DFT results

Na4Be4AsP3 [I4mm], pressure: 6 GPa / PBEsol / lowest zone-center optical phonon frequency (negative if imaginary): 142.4 cm-1 / orientationally averaged electronic relative permittivity ε_r,∞: 7.674 / directionally averaged long-wavelength refractive index: 2.770